Formula  Space group  System  Method  Result
cubic BAs  F-43m  (110) surface  the study of adsorption in HSE06+D4 (starting from r2SCAN's structures)  O adsorption energy (HSE06+D4) -0.05 eV; S adsorption energy (HSE06+D4) -0.69 eV; E_ads(O) − E_ads(S) (HSE06+D4) 0.638 eV
ScWO4  P-1  -  HSE06  calculated minimum direct energy gap 2.11 eV
orthorhombic In2Au2Ba  Pnma, orthorhombic  (012) facet  r2SCAN  electron work function 3.18 eV
tetragonal ordered Mg0.5Cd0.5Te  P-4m2, tetragonal  -  r2SCAN  r2SCAN electronic dielectric constant 6.05
monoclinic Tm2C3N6  -  -  r2SCAN+rVV10  V/N 12.0 Å3/atom
monoclinic Cd4Ag8Si4SeS15  Cm, monoclinic  -  r2SCANh  formation energy from the elements -0.59 eV per atom
tetragonal BeZn4S5  I-4m2, tetragonal  -  the study of doping limits (r2SCAN+rVV10, against HSE06's band edges)  n-type doping limit below the conduction band minimum 0.83 eV; p-type pinning energy relative to the VBM -0.28 eV
tetragonal W3Ta2  I4/mmm, tetragonal  (105) facet  r2SCAN  electron work function 4.82 eV
monoclinic Pd7Pa3P4  C2/m, monoclinic  -  r2SCAN  V/N 16.9 Å3/atom
BiTe  P-3m1  (0001) surface  RPBE  adsorption energy of atomic oxygen at the GGA-RPBE level 2.00 eV
α-V2CuO6  -  (101) facet  r2SCAN+U+rVV10  surface energy σ 0.86 J/m^2
rhombohedral Al36TaTi36Zr35  R-3m, rhombohedral  nonmagnetic calculation  r2SCAN  V/N 18.5 Å3/atom